First-principles data

r²SCAN ΔSCF on HSE06 geometries run on GeO2 on (110)-oriented Ge, mean line of the regular Ge atoms inside the Ge in a stack (remark: one small model of the interface) finished: difference of the Ge 2p binding energy from that of gaseous GeH4 (the solid's counted from the valence band maximum of Ge, and the gas's from the vacuum level) = -7.45 eV